With DFT-PBE, we obtain for TiNb₂MoN₄ in P3m1 (-1% biaxial strain in the (11-20) plane) a density of states N(E) averaged over approximately EF ± 0.2 eV of 0.404 states/eV per atom, a strain energy of 4.449 meV/atom and a ⟨σ∥⟩ (tension positive) of -6.654 GPa. Calculations on CuInSSe in Pmm2 (-2.25% uniaxial strain along [100]) with DFT-PBEsol (remark: without LO-TO splitting) yield a highest phonon wavenumber at q = 0 (without LO–TO splitting) of 290 1/cm.